Calculated properties

PBE0-D3(BJ)//ωB97X-D3(BJ) gives the gas-phase ion-pair formation e⁻ + SnF4(CO) → SnF3(CO)⁺ + F⁻ + e⁻ (remark: not checked against measurements) a thermochemical onset at 0 K of 10.10 eV.